| formula | symmetry | system | theory | remark | result |
|---|---|---|---|---|---|
| hexagonal Al3Ni2La | P6/mmm | Y on the La site (Y_La), 1 in every 9 substituted | HSE06 | - | substitution energy -0.29 eV |
| LaPd4Ge2 | P42/mnm | - | HISS | - | density of states within about 0.4 eV of the Fermi level 0.401 states/eV per atom |
| tetragonal AlPd6Mo | P4/mmm | Pb on the Mo site (Pb_Mo), 1 in every 4 substituted | r²SCAN+rVV10 | - | density of states within about 0.4 eV of the Fermi level 0.498 states/eV per atom; spin polarisation near the Fermi level 28.42 %; net spin moment of the cell 3.083 μB; largest spin moment on one atom 1.140 μB |
| (100) monoclinic Ga2InP3 surface | C2/m | film 17.9 angstroms in thickness | r2SCAN | - | calculated smallest direct gap 0.921 eV |
| orthorhombic MoNbV2Te8 | Pmm2 | Sn on the vanadium site (Sn_V) (site 1 of 2), 1 in every 4 substituted | PBEsol+DMFT | - | largest lasting moment of a d shell in the paramagnet 1.332 μB; largest instantaneous moment of a d shell 2.237 μB |
| TaCo3 | P63/mmc | - | HSE06 | - | density of states within about 0.2 eV of the Fermi level 0.520 states/eV per atom |
| monoclinic Mg2SiGeO6 | C2/m | - | rigid-ion Morse (force field) | - | volume 9.1 Å³/atom |
| Ti2SiMoC4 | P3m1 | neutral Ti vacancy (site 2 of 4), 48-atom cell, from the pure elements | r2SCAN | - | defect formation energy 6.44 eV |
| rhombohedral GdRbO2 | R-3m | - | HISS | - | largest spin moment on one atom 6.937 μB |
| MgO | - | Rh on the Mg site (Rh_Mg), 1 in every 27 substituted | BEEF-vdW | doubtful: it includes the strain energy of another functional's geometry | substitution energy 5.91 eV |
| orthorhombic SnZr3N | Cmcm | - | PBEsol | - | volume 17.9 Å³/atom |
| rhombohedral NbV6 | R-3 | - | r2SCAN | - | volume 14.0 Å³/atom |
| monoclinic Mo2Ti2NbS10 | Cm | neutral vacant S site (Va_S) (site 4 of 10), 30-atom supercell, referenced to the pure elements | rVV10 | - | defect formation energy 2.16 eV |
| rhombohedral Mn3SiGe | R-3m | - | LDA | doubtful: it includes the strain energy of another functional's geometry | energy of mixing from Mn3Ge2 and Mn3Si2 in the R-3m structure -4.931 meV/atom |
| rhombohedral Sc2Ge2Te5 | R3m | Sb on the Te site (Sb_Te) (site 4 of 5), 1 in every 20 substituted | r²SCAN+rVV10 | - | density of states within about 0.4 eV of the Fermi level 0.182 states/eV per atom |
| orthorhombic Mo2CaO4 | Imma | Cr on the Mo site (Cr_Mo), 1 in every 8 substituted | HISS | - | calculated widest gap near the Fermi level 3.221 eV; calculated gap between filled and empty levels 3.221 eV; net spin moment of the cell 0.000 μB; largest spin moment on one atom 2.612 μB |
| triclinic Nb2O5 | P-1 | Co on the Nb site (Co_Nb), 1 in every 8 substituted | r²SCAN+rVV10 | - | net spin moment of the cell 4 μB; largest spin moment on one atom 2.232 μB |
| monoclinic Pb6Se5Te | C2/m | - | HSE06 | - | calculated smallest direct gap 0.881 eV |
| rhombohedral IrSF | R3m | I on the S site (I_S), 1 in every 16 substituted | rVV10 | - | calculated widest gap near the Fermi level 0.755 eV; calculated gap between filled and empty levels 0.000 eV |
| (110) tetragonal Mn2CrSi surface | P4/mmm | film 7.9 angstroms in thickness | PBEsol | doubtful | surface energy 2.70 J/m2 |
| monoclinic Ir4PdTi11 | Cc | two widely spaced dopants | HSEsol | doubtful: it includes the strain energy of another functional's geometry | interaction energy of the pair (negative for attraction) 0.224 eV |
| (100) tetragonal Al4Ni2PtIr surface | I4mm | film 10.1 angstroms in thickness | PBEsol | - | density of states within about 0.2 eV of the Fermi level 0.402 states/eV per atom |
| rhombohedral AgPd2IrO6 | R3 | - | PBEsol | - | volume 11.6 Å³/atom |
| hexagonal CuBaAs | P63/mmc | neutral Cu self-interstitial (Cu_i), 24-atom simulation cell | r2SCAN | - | density of states within about 0.4 eV of the Fermi level 0.255 states/eV per atom |